Simulation summary

Crystal	Space group	Functional	Remark	Result
Co3Al9Si	P63/mmc	r2SCAN meta-GGA	-	shortest Co–Al distance 2.37 Å; shortest Co–Si distance 2.41 Å
Sr2YPt4Ge3	P-4m2	r2SCAN meta-GGA	-	mean Bader basin volume V_Bader of Sr 18.1 Å³; mean Bader basin volume V_Bader of Y 15.4 Å³; mean Bader basin volume V_Bader of Pt 26.0 Å³; mean Bader basin volume V_Bader of Ge 18.4 Å³
C13H16ClN3O2S	P-1	r2SCAN+rVV10 shifted to the HSE06 gap	-	direct absorption onset at α = 1 μm⁻¹ 4.24 eV; calculated onset energy in excess of the band gap Eg 0.08 eV; direct absorption onset at α = 10 μm⁻¹ 4.27 eV; linear absorption coefficient (direct transitions, 589 nm) 0.00 per μm; ideal solar cell efficiency for a 0.5 μm thick absorber with direct absorption only 0.0 %
ZrSb	P63/mmc	r2SCAN+rVV10	-	L* value 72; a* (CIELAB colour) 2; CIELAB yellow-blue coordinate b* 0.00; C*ab 2
Ba6RhIr	C2/m	r2SCAN+rVV10	-	bulk elastic modulus 13 GPa
PdAu2Sn4	C2/m	r2SCAN meta-GGA	-	interband ε2 at 0.5 eV 78; interband ε2 at 0.75 eV 69; interband ε2 at 1 eV 51; interband ε2 at 1.25 eV 38; interband ε2 at 1.5 eV 31; interband ε2 at 2 eV 27
BaNiZn	Pnma	r2SCAN meta-GGA	-	Ba-5d N(EF) per eV per Ba atom 0.41; Ni-3d N(EF) per eV per Ni atom 0.32; Zn-3d N(EF) per eV per Zn atom 0.005
C9H11Cd2NO13	P-1	r2SCAN+rVV10	-	energy offset between the first and second valence bands 0.01 eV
MgPt2Zn	Cmmm	r2SCAN meta-GGA	-	interband ε2 at 0.5 eV 11; interband ε2 at 0.75 eV 9.3; interband ε2 at 1 eV 11; interband ε2 at 1.25 eV 16; interband ε2 at 1.5 eV 19; interband ε2 at 2 eV 15
BaNi5Sb2	Immm	r2SCAN meta-GGA	-	Sb 5p orbital occupancy per atom 3.9; DOS-weighted average of E − EF over occupied Sb 5p states -3.77 eV
La3MnGaS7	P63	r2SCAN meta-GGA	-	La 5d orbital occupancy per atom 1.7; La 4f orbital occupancy per atom 0.2; occupied La 4f band center relative to the valence band maximum -1.81 eV; Mn 3d orbital occupancy per atom 5.3; occupied Mn 3d band center relative to the valence band maximum -2.60 eV; Ga 4s orbital occupancy per atom 0.9
La3Ru4P4	Immm	r2SCAN meta-GGA	metallic, and in good metals electrons carry most of the heat	B/G 2.41; longitudinal speed of sound 5.29 km s⁻¹; shear sound velocity 2.73 km s⁻¹; average sound velocity 3.06 km s⁻¹; Debye temp. 344 K; minimum lattice thermal conductivity 0.85 W/m-K